DFT results

At the DFT (PBEsol) level, a cobalt atom occupying an aluminum lattice site (CoAl) (site 3 of 3) in h-TiAl₂ (1 out of 24) shows a mean density of states in a window of roughly ±0.4 eV centred on E_F of 0.563 states/eV per atom.

According to HSE06 hybrid DFT, tetragonal NbV₅C₄ in P4/m has a mean density of states in a window of roughly ±0.4 eV centred on E_F of 0.353 states/eV per atom, an E_VRH of 442.9 GPa, a max. Γ phonon freq. (computed cell) of 646.1 cm-1 and an energy relative to the composition-weighted average of Nb₃C₂ and V₃C₂ in their P4/mbm forms of 109.3 meV/atom.

According to HSE06 hybrid DFT, the (100) surface of AgInSe2 in Pna21 (11.0 Å film) has a mean nearest-neighbor separation of 2.558 angstrom, a slab thickness between the outermost nuclei of 9.340 angstrom and a smallest interatomic separation of 2.509 angstrom.

At the HSE06 hybrid DFT level, rhombohedral In₂Ga₃PSb₄(112̄0) in R3m (4.3 Å thick film) shows an ionization potential of 5.4 eV.

According to DFT (PBEsol), orthorhombic PdPtSi₂ in Pmn2₁ has a cell volume per atom of 15 Å^3/atom.

According to DFT (PBEsol), tetragonal Ga₂VPO₈ in P4̄ has a cell volume per atom of 17 Å^3/atom.

According to r2SCAN meta-GGA, a carbon atom occupying a sulfur lattice site (CS) in tetragonal Y₅SnS₄ in I4/m (1 out of 12) has a lattice parameter along the a axis of 8.948 angstrom, a cell length c of 5.699 angstrom, an avg. dopant–NN distance (6 neighbors) of 2.560 angstrom and a volume change per atom of -0.972 %.

According to MACE-MPA-0+D3(BJ) (machine-learned potential), rhombohedral Hg₂Zn₃Se₄Te in R3m has a G_Hill of 15.34 GPa, an E_VRH of 41.91 GPa, an elastic modulus C11 of 76.78 GPa, an elastic modulus C12 of 39.37 GPa, an elastic modulus C13 of 35.62 GPa and an elastic modulus C33 of 96.03 GPa.